hcp Ag | RPBE (remark: doubtful: it includes the strain energy of another functional's geometry) | energy relative to the fcc structure: 4.40 meV/atom
WTi2VO8 [Cmm2] | LDA (remark: doubtful) | volume: 10.2 Å³ per atom
Sr2RuPbO6 [I4/m] | MACE-MPA-0 (machine-learned potential) | volume: 14.5 Å³ per atom
KAsCO [R3m] | PBEsol | hole mass (harmonic mean over directions): 1.348 m_e